DFT results

crystal & symmetry & functional & film's extinction coefficient k at 633 nm & film's refractive index n at 633 nm \\
\hline
MgO$_{4}$Zn$_{3}$ & Cm & r²SCAN with the gap of HSE06, with independent particles & 0.00 & 1.90 \\
Cd$_{2}$Mg$_{2}$SeTe$_{3}$ & C2 & r²SCAN+rVV10 with the gap of HSE06, with independent particles & 0.00 & 2.60 \\
MgO$_{5}$Zn$_{4}$ & P3m1 & r²SCAN with the gap of HSE06, with independent particles & 0.00 & 1.93 \\
BiInTeO6 & P312 & r²SCAN with the gap of HSE06, with independent particles & 0.00 & 2.19 \\
BaSr3Ti4O12 & P4/mmm & r²SCAN with the gap of HSE06, with independent particles & 0.00 & 2.32 \\
tin(IV) selenide (SnSe$_{2}$) & Fdd2 & r²SCAN with the gap of HSE06, with independent particles & 0.00 & 2.74 \\
BaCaSn & Pnma & r²SCAN with the gap of HSE06, with independent particles & 2.12 & 3.61 \\
O$_{20}$Sn$_{7}$Ti$_{3}$ & Cmmm & r²SCAN with the gap of HSE06, with independent particles & 0.00 & 2.11 \\
ilmenite cadmium titanium oxide & R-3 & r²SCAN with the gap of HSE06, with independent particles & 0.00 & 2.23 \\
Bi$_{2}$O$_{6}$Sr & P-31m & r²SCAN+rVV10 with the gap of HSE06, with independent particles & 0.00 & 2.09 \\
MgN$_{2}$Zr & I4$_{1}$/amd & r²SCAN with the gap of HSE06, with independent particles & 0.00 & 2.89 \\
Ge$_{4}$Lu$_{6}$O$_{17}$ & P2/c & r²SCAN with the gap of HSE06, with independent particles & 0.00 & 1.83 \\
AlBiO$_{6}$Te & P312 & r²SCAN+rVV10 with the gap of HSE06, with independent particles & 0.00 & 2.11 \\
corundum-type Mg$_{4}$O$_{9}$Ta$_{2}$ & - & r²SCAN with the gap of HSE06, with independent particles & 0.00 & 1.92 \\
In3GaO6 & Ia-3 & r²SCAN with the gap of HSE06, with independent particles & 0.00 & 2.02 \\